Calculated properties

Ge₂SiC (space group Pmm2) by DFT-PBEsol => lattice parameter along the a axis 3.344 Å, lattice constant b 3.801 Å, unit cell dimension c 10.49 Å, crystal density 4.618 g/cm³, average nearest-neighbour interatomic distance 2.160 Å, minimum first-shell coordination distance d_min of C 1.919 Å
bismuth oxyselenide (space group I4/mmm), -1.5% [001] uniaxial strain by HSE06@PBE => calculated bandgap energy 1.1 eV
ordered Sc₀.₆Al₀.₄N (space group Immm) by DFT-PBEsol => calculated direct band gap 1.035 eV
InGaO₃ (space group R3c) by DFT-PBEsol => ΔE_f -1.8 eV atom⁻¹
SrPbTi₂O₆ (space group Pmm2) by DFT-PBEsol => Voigt–Reuss–Hill shear modulus 71.72 GPa, Young's modulus E in the Hill approximation 180.0 GPa, ν_VRH 0.255, polycrystalline longitudinal sound velocity 5.718 km/s, speed of sound (shear waves, polycrystal) 3.280 km/s
Cs₂LiBiBr₆ (space group Fm3̄m), +1% [111] uniaxial strain by PBE0@PBE => calculated bandgap energy 4.4 eV
Mg4Ag3Au (space group Im-3m), -2.25% biaxial strain in the (001) plane by DFT-r2SCAN => average volume per atom 18 Å³ per atom
CrFeBi₂ (space group P3̄m1) by DFT (LDA) (remark: doubtful: the run may have ended in a false, metastable or unconverged electronic or spin state) => net magnetization 0.0 μ_B/atom
Na₂BiSbTe₄ (space group C2/m) by DFT-PBEsol => average volume per atom 31 Å³ per atom
YSc4InN6 (space group Cm) by DFT-HSE06 => calculated bandgap energy 1.7 eV
NaLuVO4 (space group I4mm) by DFT-PBE => average DOS within approximately ±0.2 eV of the Fermi level 0.518 states/eV per atom, spin polarization ratio near the Fermi energy 88.16 %, maximum spin magnetic moment on a single atom 0.752 Bohr magnetons
WTaS2Se2 (space group P3m1) by vdW-DF2 (remark: doubtful: it includes the strain energy of another functional's geometry) => ΔE_f -0.7 eV atom⁻¹